Calculated properties

Si(111):H with one H per top Si, etch step (*Si)2Si(OH)2 + HF(g) → (*Si)SiF(OH)2 + *SiH (HF breaking the Si-Si back bond; once the site has reacted with 1 H2O), cell area 1.15 nm²; r2SCAN+rVV10; bond length of the newly formed Si–F bond in the product state 1.60 Å; bond length of the newly formed Si–H bond in the product state 1.48 Å
4H-SiC(0001), with one H on each top Si atom, etch step (*C)3SiH + HF(g) → (*C)3SiF + H2(g) (HF replacing H), 0.98 nm² cell; r2SCAN+rVV10 (remark: on the hexagonally stacked one of this polytype's two terraces); d(Si–F) of the new bond in the product 1.61 Å
low-cristobalite SiO2(101) carrying 4.9 single silanol (≡Si–OH) sites per nm², etch step (*O)3SiF + SF4(g) → (*O)2SiF2 + *OSF3 (SF4 breaking the Si-O back bond), in-plane cell area of 1.63 nm²; r2SCAN+rVV10; d(Si–F) of the new bond in the product 1.58 Å; d(O–S) of the new bond in the product 1.73 Å
β-Si3N4(0001) with 6.0 NH2 and 6.0 NH per nm², etch step (*N)2(*NH)Si(CH3) + HF(g) → (*N)2SiF(CH3)···*NH2 (HF adding across the Si-N back bond (to *NH)), 1.50 nm² cell; r2SCAN+rVV10; d(Si–F) of the new bond in the product 1.79 Å; d(N–H) of the new bond in the product 1.04 Å